Q: What does PBE0 give for HfScNO2 in No. 24?
A: The calculated smallest valence-to-conduction band gap at the same k-point is 4.756 eV.